Calculated properties

Formula & Symmetry & Case & Method & Calculated smallest direct gap [eV] \\
\hline
C10H4N2S2 & P-1 & +1% biaxial strain in the (010) plane & DD-r2SCANH & 4.069 \\
As$_2$CdRb$_2$Zn & No. 115 & on the lattice of Cs2ZnCdAs2 & HSE06 & 0.487 \\
Cu$_3$Se$_4$V & No. 215 & started as Cmm2 & HSE12s & 2.011 \\
Na$_2$O$_4$U & No. 139 & - & sX-LDA & 3.933 \\
Ga2TeSe4 & I4/m & +2% uniaxial strain along [001] & PBEsol & 1.497 \\
C7H4BrNS & No. 4 & - & r2SCAN+rVV10 & 2.774 \\
ordered Ba$_{0.5}$Ca$_{0.5}$SnO$_3$ & P4/mmm & - & evGW0@r2SCAN & 3.491 \\
C$_2$H$_6$Hg & No. 14 & - & r²SCAN & 4.506 \\
CrN$_2$ & No. 187 & - & vdW-DF3-opt1 & 0.959 \\
Ba$_3$O$_6$W & No. 225 & at 10 GPa & DD-r2SCANH & 4.892 \\
CB4Cl6O & R3m & +1.5% shear strain between [11-20] and [0001] & CAM-B3LYP & 8.616 \\
ZrGeO4 & P4/nbm & -1% biaxial strain in the (001) plane & GW (G0W0 from r2SCAN) & 5.648 \\